First-principles data

Sc2MnH6 (Fm-3m) by r2SCAN meta-GGA → phonon mean free path at 50% cumulative lattice thermal conductivity at 300 K (BTE, r2SCAN) 43.3 nm, four-phonon (4ph) share of scattering among the phonons responsible for heat transport at 300 K from the Peierls–Boltzmann equation in r2SCAN 23.0 %
Ba2In2O5 (Ima2), (110) surface by r2SCAN meta-GGA (remark: may be polar) → surface energy per unit area 1.28 J m-2